Calculated properties

[Au(C3H3O4)(H2O)3]2+ (solvent: water), square planar, singlet, ligand bound by 1 carboxyl O, protonated at carboxyl O; ligand, in any protonation state: malonate; ωB97M-V/SMD//B3LYP-D4 with no outer waters; IAO net charge q(Au) 1.56 e; intrinsic atomic orbital charge on the malonate ligand -0.37 e; IAO group charge averaged over the water ligands 0.27 e; partial charge on the most positive H atom from intrinsic atomic orbital analysis 0.476 e